{"compound": "Sn2ZrF8", "space_group": "No. 12", "method": "BEEF-vdW", "calculated largest E_g near the Fermi energy [eV]": 3.862, "calculated HOMO-LUMO gap [eV]": 3.862}
{"compound": "Cu2SiO3", "space_group": "No. 36", "system": "silicon-site aluminum (Al_Si), site fraction 1/6", "method": "r2SCAN+D3(BJ)-ATM", "calculated largest E_g near the Fermi energy [eV]": 1.583, "calculated HOMO-LUMO gap [eV]": 0.000}
{"compound": "CsK2Br3", "space_group": "No. 164", "system": "bromine-site sulfur (S_Br) (next to 6 K), site fraction 1/12", "method": "r2SCAN+rVV10", "calculated largest E_g near the Fermi energy [eV]": 2.993, "calculated HOMO-LUMO gap [eV]": 1.025}
{"compound": "KTlS3", "space_group": "No. 9", "system": "sulfur-site phosphorus (P_S) (next to 2 S), site fraction 1/24", "method": "DD-PBE0", "calculated largest E_g near the Fermi energy [eV]": 1.421, "calculated HOMO-LUMO gap [eV]": 1.421, "net spin magnetization integrated over the cell [μB]": 1, "highest spin moment of any atom [μB]": 0.229}
{"compound": "Pb5Sn2S7", "space_group": "P-1", "system": "neutral Pb vacancy (site 3 of 3), 28-atom cell", "method": "r²SCAN", "calculated largest E_g near the Fermi energy [eV]": 0.314, "calculated HOMO-LUMO gap [eV]": 0.000}
{"compound": "La3Mn2Sb3O14", "space_group": "No. 166", "system": "manganese-site copper (Cu_Mn) (8-fold site), site fraction 1/4", "method": "CAM-B3LYP", "remark": "doubtful", "calculated largest E_g near the Fermi energy [eV]": 3.399}
{"compound": "Pb2TiSnO6", "space_group": "No. 146", "system": "lead-site bismuth (Bi_Pb) (site 2 of 2), site fraction 1/8", "method": "r2SCAN0", "calculated largest E_g near the Fermi energy [eV]": 3.177, "calculated HOMO-LUMO gap [eV]": 0.513, "net spin magnetization integrated over the cell [μB]": 1, "highest spin moment of any atom [μB]": 0.243}
{"compound": "Ca2Au4SO7", "space_group": "C2", "system": "far pair", "method": "HISS", "calculated largest E_g near the Fermi energy [eV]": 3.637, "calculated HOMO-LUMO gap [eV]": 3.637}
{"compound": "Rb2SnAs2", "space_group": "Ibam", "method": "GGA-PBEsol", "calculated largest E_g near the Fermi energy [eV]": 0.748, "calculated HOMO-LUMO gap [eV]": 0.748}
{"compound": "HfGe3Si2N8", "space_group": "R3m", "system": "neutral Ge vacancy, 28-atom cell", "method": "r²SCAN", "calculated largest E_g near the Fermi energy [eV]": 1.764, "calculated HOMO-LUMO gap [eV]": 1.764}
{"compound": "ordered AlTa0.5Nb0.5O4", "space_group": "No. 8", "system": "oxygen-site nitrogen (N_O) (site 8 of 8), 4.17% N substitution", "method": "HSE", "calculated largest E_g near the Fermi energy [eV]": 2.672, "calculated HOMO-LUMO gap [eV]": 2.672, "net spin magnetization integrated over the cell [μB]": 1, "highest spin moment of any atom [μB]": 0.596}
{"compound": "ScSiSe3", "system": "2D sheet", "method": "HISS", "calculated largest E_g near the Fermi energy [eV]": 2.642, "calculated HOMO-LUMO gap [eV]": 2.642}
{"compound": "MnCr2O8", "system": "neutral antisite manganese on the chromium sublattice (Mn_Cr) in a sheet, 33-atom supercell", "method": "r²SCAN", "remark": "doubtful: the run may have ended in a false, metastable or unconverged electronic or spin state", "calculated largest E_g near the Fermi energy [eV]": 1.173, "calculated HOMO-LUMO gap [eV]": 0.000}
{"compound": "Y3Sc2In2N7", "space_group": "Imm2", "system": "Cd substituting for In (site 2 of 2), 1 in 4", "method": "EV93", "calculated largest E_g near the Fermi energy [eV]": 0.962, "calculated HOMO-LUMO gap [eV]": 0.000}
{"compound": "Sn4Ge2S3Te3", "space_group": "No. 6", "system": "neutral hydrogen at an interstitial site (H_i), 24-atom supercell", "method": "HSE", "calculated largest E_g near the Fermi energy [eV]": 0.453, "calculated HOMO-LUMO gap [eV]": 0.000}
{"compound": "Cs4HClBr2", "space_group": "P2/m", "method": "HSE", "calculated largest E_g near the Fermi energy [eV]": 4.191, "calculated HOMO-LUMO gap [eV]": 4.191}